formula, symmetry, case, functional, remark, result, experimental value
La2YTl3S3TeSe2, P1, -, DFT-HSE06, -, directional harmonic mean hole mass ⟨1/mh*⟩⁻¹ 0.385 m_e; mixing enthalpy with respect to Cm La₃Tl₃S₃TeSe₂ and Cm Y₃Tl₃S₃TeSe₂ 4.473 meV per atom, -
ZnAl₃, "I4/mmm, #139", -, DFT-HSE06, -, density of electronic states g(E) within roughly 0.2 eV on either side of the Fermi level 0.324 states/eV per atom; mean Fermi speed 16.22 10⁵ m/s, -
CsRbCd2P2, P4mm, -, PET-MAD-S 1.6 (machine-learned potential), -, second-order elastic constant C44 12.90 GPa; ν_VRH 0.232; longitudinal sound velocity vl (polycrystalline) 3.054 km/s; polycrystalline shear wave velocity 1.805 km/s; θD^el 194.2 K, -
AlBN₂, "Pm, #6", +3.6% biaxial strain parallel to (100), rev-vdW-DF2, -, strain energy 19.13 meV per atom; mean biaxial stress (tension positive) 8.230 GPa, -
Y₆CrIn₂N₃, "C2/m, #12", -, DFT-HSE06, -, density of electronic states g(E) within roughly 0.4 eV on either side of the Fermi level 0.439 states/eV per atom; degree of spin polarisation around EF 3.56 %; largest local spin magnetic moment μ_spin 4.694 μ_B; mixing enthalpy with respect to R3̄m Y₂InN and R3̄m Y₂CrN -7.385 meV per atom, -
beryllia, "P6₃/m, #176", -, DFT-PBEsol, without LO-TO splitting, ω_max(Γ) 1045 cm^-1, "BeO (bromellite, P63mc): highest zone-centre phonon = 1097 cm⁻¹ (Raman)"
Au₂In₂SeS₃, "Cm, #8", -, WC, -, electron effective mass m* 0.57 m_e, -
YCoGe, "P4/nmm, #129", -, r2SCAN+rVV10, -, density of electronic states g(E) within roughly 0.4 eV on either side of the Fermi level 0.785 states/eV per atom, -
LiAlC, F-43m, -, DFT-PBEsol, -, second-order elastic constant C44 120.6 GPa; ν_VRH 0.112; longitudinal sound velocity vl (polycrystalline) 11.10 km/s; polycrystalline shear wave velocity 7.336 km/s; θD^el 1119 K, -
AgSbS₃, "Cmcm, #63", -, DFT-PBEsol, -, E_form -0.07 eV/atom, -
C40 chromium disilicide, "P6₂22, #180", -, DFT-PBEsol, -, calculated lowest direct band-gap energy E_dir 0.527 eV, smallest direct gap = 0.67 eV (optical absorption)
B₂NP, "P4̄m2, #115", -, PET-OMAD-S (machine-learned potential), without LO-TO splitting, ω_max(Γ) 947 cm^-1, -